{"compound": "Cu2TiSeTe2", "space_group": "Cmc21", "method": "SevenNet-0 (machine-learned potential)", "wavenumber of the lowest-lying optical phonon at the Brillouin zone centre (negative if imaginary) [cm^-1]": 43.77}
{"compound": "MgAuSb", "space_group": "F4̄3m, No. 216", "system": "(001) in-plane biaxial strain of +1%", "method": "PET-OMAD-S (machine-learned potential)", "wavenumber of the lowest-lying optical phonon at the Brillouin zone centre (negative if imaginary) [cm^-1]": 118.2}
{"compound": "NaInSb", "space_group": "P1, No. 1", "method": "PET-OMAD-S (machine-learned potential)", "wavenumber of the lowest-lying optical phonon at the Brillouin zone centre (negative if imaginary) [cm^-1]": 52.42}
{"compound": "LuHfNi2Ga4", "space_group": "Amm2", "method": "MACE-MPA-0 (machine-learned potential)", "wavenumber of the lowest-lying optical phonon at the Brillouin zone centre (negative if imaginary) [cm^-1]": 82.81}
{"compound": "Zr5GaSn2", "space_group": "I4/mcm", "method": "PET-OMat-S (machine-learned potential)", "wavenumber of the lowest-lying optical phonon at the Brillouin zone centre (negative if imaginary) [cm^-1]": 51.07}
{"compound": "Sc₄Sb₂SiP", "space_group": "P3̄m1, No. 164", "method": "MACE-MPA-0 (machine-learned potential)", "wavenumber of the lowest-lying optical phonon at the Brillouin zone centre (negative if imaginary) [cm^-1]": 72.99}
{"compound": "ordered Cd₀.₅Zn₀.₅Te", "space_group": "R3m, No. 160", "system": "-3% (0001) biaxial strain, out-of-plane dimension fixed", "method": "bond-order (force field)", "wavenumber of the lowest-lying optical phonon at the Brillouin zone centre (negative if imaginary) [cm^-1]": 61.20}
{"compound": "Fe₃Pt", "space_group": "Immm, No. 71", "method": "PET-OMat-S (machine-learned potential)", "wavenumber of the lowest-lying optical phonon at the Brillouin zone centre (negative if imaginary) [cm^-1]": 97.61}